Calculated properties

We ran rev-vdW-DF2 on a 2D form of TaS2 (tantalum sulfide) (bilayer, one layer rotated by 180°, S directly above Ta) and found that its WF is 6.15 eV.

We ran PBE+D3(BJ) on a 2D form of Ge1 S1 Se1 (bilayer, 0° twist, Se atop Ge) (remark: doubtful) and found that its WF is 5.89 eV.

When a 2D form of CoO2 (cobalt oxide) (bilayer, one layer rotated by 180°, O directly above O) is calculated with r2SCAN+rVV10, the WF is 8.11 eV.

When a 2D form of Cl1 Cr1 P1 (bilayer, 0° twist, P atop Cl) is calculated with LDA (remark: doubtful), the WF is 6.31 eV.

When a 2D form of Nb1 S1 Se1 (two monolayers stacked with a 180° twist, selenium over hollow sites) is calculated with PBE+D3(BJ) (remark: doubtful), the WF is 5.88 eV.

When a 2D form of Hf1 Se1 Te1 is calculated with PBE (remark: doubtful), the WF is 4.76 eV.

We ran LDA on a 2D form of VS2 (vanadium sulfide) (bilayer, parallel stacking, S over S) and found that its WF is 5.76 eV.

When a 2D form of PtTe (platinum telluride) (bilayer, one layer rotated by 180°, Te directly above Pt) is calculated with r2SCAN, the WF is 4.78 eV.